Calculated properties

compound & space group & system & functional & work function [eV] \\
\hline
Nd2Ni2In & Cmmm & (010) surface, no spin & DFT-r2SCAN & 4.12 \\
Sc4Hf2N5 & C2/m & (10-1) surface & DFT-r2SCAN & 2.50 \\
(101)-oriented B3Cr4Re surface & I4/mcm, no. 140 & - & DFT-r2SCAN & 4.61 \\
(10-1)-oriented monoclinic Pt3Si surface & - & - & DFT-r2SCAN & 5.17 \\
(017)-oriented Ac3Cu4Ge4 surface & Immm, no. 71 & - & DFT-r2SCAN & 3.49 \\
Sc6Cu2O & P21/c & (010) surface & r²SCAN+rVV10 & 2.86 \\
(117)-oriented AlNb4 surface & Fmmm, no. 69 & - & DFT-r2SCAN & 4.13 \\
(110)-oriented PdSn2 surface & Cmce, no. 64 & - & DFT-r2SCAN & 4.46 \\
(10-10)-oriented BeCo3Ge3Ni2 surface & P63/mmc, no. 194 & - & DFT-r2SCAN & 4.59 \\
(0001)-oriented Co3Ge2S2 surface & R-3m, no. 166 & - & DFT-r2SCAN & 5.27 \\
(0001)-oriented Pt2Ru surface & P63/mmc, no. 194 & - & r²SCAN+rVV10 & 5.55 \\
(111)-oriented Al2FeNi surface & Fm-3m, no. 225 & - & DFT-r2SCAN & 4.14 \\
Pt5CuAs & P4/mmm & (001) surface & r²SCAN+rVV10 & 5.29 \\
(212)-oriented PdPt2Ti surface & P4/mmm, no. 123 & - & DFT-r2SCAN & 4.67 \\
(110)-oriented Pb2Zr surface & I4/mcm, no. 140 & - & DFT-r2SCAN & 4.09 \\
(110)-oriented BHf5N4 surface & I4/m, no. 87 & - & DFT-r2SCAN & 2.34 \\